First-principles data

PBE+D3(BJ) run on GaS (R-3m), 2D slab, 2 ML finished: ionization potential = 5.90 eV; vs experiment: GaS (P63/mmc): ionisation energy = 6.5 eV
PBEsol run on EuZn2PAs (P3m1), (11-20) surface, 4.1 Å film finished: ionization potential = 3.40 eV
TPSS run on Ge2Si (Pmn21), (100) surface, 4.0 Å film, hydrogen-capped finished: ionization potential = 5.06 eV
HSE06 run on (010)-oriented CoLiF4 surface (P21/c), film 4.8 angstroms in thickness (remark: not the ground state) finished: ionization potential = 10.31 eV
PBEsol run on (11-20)-oriented 2H-AlN surface, film 9.4 angstroms in thickness finished: ionization potential = 5.90 eV; vs experiment: AlN (P63mc): ionisation energy = 9.5 eV (air-exposed epitaxial film, unchanged after sputter and anneal, synchrotron ARUPS)
LDA run on (100)-oriented R-Nb2O5 surface, film 6.4 angstroms in thickness finished: ionization potential = 6.13 eV; vs experiment: Nb2O5 (phase not stated): ionisation energy = 7.79 eV
r2SCAN run on ScGeBiTe4, neutral Bi antisite on the Sc site in a sheet, 28-atom supercell (remark: doubtful) finished: ionization potential = 5.91 eV
HSE06@PBE run on (11-20)-oriented MgCdS2 surface (P3m1), film 4.1 angstroms in thickness finished: ionization potential = 7.17 eV
r2SCAN+D3(BJ) run on GaInSSe (R3m), 2D slab, 3 ML (remark: doubtful) finished: ionization potential = 6.40 eV
RPBE+D3 run on PbI2 (P63mc), sheet, 2 layers finished: ionization potential = 5.94 eV
WC run on Mo2S3Se, sheet (remark: doubtful) finished: ionization potential = 5.95 eV
vdW-DF-cx run on (11-20)-oriented wurtzite LiCl surface, film 5.9 angstroms in thickness finished: ionization potential = 7.32 eV